Simulation summary

r2SCAN+U run on Y2Be2FeSi2O10 (P21/c), at 600 K finished: Λ_median of heat-carrying phonons = 17 nm, median speed of heat-carrying phonons = 4.0 km/s, median heat-carrier lifetime = 3.9 ps
r2SCAN run on Cu6WSiS8 (P6_3mc, No. 186), temperature: 600 K finished: Λ_median of heat-carrying phonons = 61 nm, median speed of heat-carrying phonons = 2.2 km/s, median heat-carrier lifetime = 25 ps